| formula | symmetry | functional | formation energy from the elements [eV atom⁻¹] |
|---|---|---|---|
| C₁₆H₉F₄IN₄O | P-1 | r²SCAN+rVV10 | -0.19 |
| RbMg4Sb3 | P4/mmm | r²SCAN+rVV10 | -0.60 |